We ran DFT (PBEsol) on orthorhombic Sn₃Mg₂S₄Se in No. 44 (on the lattice of Mg2Pb3S4Se) (remark: doubtful: the gap is so narrow that the bands may be crossed or inverted) and found that its calculated bandgap energy is 0.11 eV.

We ran r2SCAN+D3(BJ) on 2H-WSe₂ (at 2 GPa) and found that its calculated bandgap energy is 0.99 eV. In the lab, WSe2 (P63/mmc) at ambient pressure shows a band gap of 1.2 eV (indirect).